Within RPBE//r2SCAN+rVV10, the etch step HF(g) → F (on 3 Zn) + H (on 1 O), with the surface's O-Zn parted (HF splitting its H-F bond, starting over Zn and O) on fluorinated wurtzite ZnO(10-10), with 11.9 F per nm² (1.34 nm² cell) (remark: not checked against measurements; other bonds change too; the surface is metastable, as it has a lower form) is found to have an energy of the same dissociation (from the separated reactants to its lowest product found, which may be bonded otherwise than in the equation) of -0.28 eV.